DFT results

1. strontium nickel ruthenium germanide (Sr2Ni3RuGe4) [C222]: r2SCAN ρ_calc 6.792 g/cc, mean nearest-neighbour (NN) spacing 2.534 angstrom, a-axis lattice constant 5.831 angstrom, lattice constant b 10.66 angstrom, cell length c 5.846 angstrom, average distance from Ru to its 4 nearest neighbors 2.413 angstrom
2. Yb4H4BrCl3 [I4mm]: HSE06 ρ_calc 6.513 g/cc, mean nearest-neighbour (NN) spacing 2.520 angstrom, a-axis lattice constant 5.353 angstrom, cell length c 15.70 angstrom, average distance from Cl to its 13 nearest neighbors 3.313 angstrom, average distance from Br to its 13 nearest neighbors 3.397 angstrom
3. TiSn3O8 [Immm]: HSE06 ρ_calc 6.332 g/cc, mean nearest-neighbour (NN) spacing 1.998 angstrom, a-axis lattice constant 6.276 angstrom, lattice constant b 6.660 angstrom, cell length c 6.675 angstrom, average distance from Sn to its 6 nearest neighbors 2.057 angstrom
4. Ru4Si3Ge3 [C222]: r2SCAN ρ_calc 8.075 g/cc, mean nearest-neighbour (NN) spacing 2.372 angstrom, a-axis lattice constant 7.988 angstrom, lattice constant b 8.021 angstrom, cell length c 9.069 angstrom, average distance from Ge to its 2 nearest neighbors 2.386 angstrom
5. intermetallic TiNb3Al6Pt6 [Pmm2]: r2SCAN ρ_calc 11.06 g/cc, mean nearest-neighbour (NN) spacing 2.652 angstrom, a-axis lattice constant 3.909 angstrom, lattice constant b 8.121 angstrom, cell length c 7.848 angstrom, average distance from Nb to its 12 nearest neighbors 2.816 angstrom
6. Ag4Al3GaS8 [C2]: HSE06 ρ_calc 4.059 g/cc, mean nearest-neighbour (NN) spacing 2.339 angstrom, a-axis lattice constant 8.124 angstrom, lattice constant b 10.40 angstrom, cell length c 8.123 angstrom, lattice angle β of the conventional cell 90.01 deg
7. lithium silver iodide (Li5AgI6) [P31m]: PBEsol ρ_calc 3.905 g/cc, mean nearest-neighbour (NN) spacing 2.744 angstrom, a-axis lattice constant 7.791 angstrom, cell length c 7.313 angstrom, average distance from Ag to its 4 nearest neighbors 2.797 angstrom, average distance from Li to its 4 nearest neighbors 2.742 angstrom
8. Bi6SeS5Te3 [Cm]: HSE06+D3 ρ_calc 7.138 g/cc, mean nearest-neighbour (NN) spacing 2.888 angstrom, a-axis lattice constant 7.155 angstrom, lattice constant b 12.40 angstrom, cell length c 10.12 angstrom, lattice angle β of the conventional cell 103.6 deg
9. Y4SnSiS2 [I-4m2]: r2SCAN ρ_calc 4.770 g/cc, mean nearest-neighbour (NN) spacing 2.862 angstrom, a-axis lattice constant 5.831 angstrom, cell length c 11.60 angstrom, average distance from Si to its 6 nearest neighbors 2.908 angstrom, average distance from Sn to its 6 nearest neighbors 2.944 angstrom
10. intermetallic Ti4Cu5Ag7 [P-43m]: r2SCAN ρ_calc 8.611 g/cc, mean nearest-neighbour (NN) spacing 2.657 angstrom, a-axis lattice constant 6.247 angstrom, average distance from Cu to its 8 nearest neighbors 2.687 angstrom, average distance from Ag to its 8 nearest neighbors 2.720 angstrom
11. Rb2InBiBr4Cl2 [P1]: HSE06 ρ_calc 3.725 g/cc, mean nearest-neighbour (NN) spacing 2.938 angstrom, a-axis lattice constant 8.029 angstrom, lattice constant b 8.225 angstrom, cell length c 8.128 angstrom, average distance from Cl to the nearest atom 2.725 angstrom
12. Hf3TiNb2CoSb2 [Amm2]: r2SCAN ρ_calc 10.35 g/cc, mean nearest-neighbour (NN) spacing 2.719 angstrom, a-axis lattice constant 3.479 angstrom, lattice constant b 13.08 angstrom, cell length c 7.552 angstrom, average distance from Ti to its 13 nearest neighbors 3.120 angstrom